PBEsol gives a (010) slab of CN$_{2}$Nb$_{3}$ (Immm, #71) (4.4 Å thick layer) a workfunction of 3.29 eV.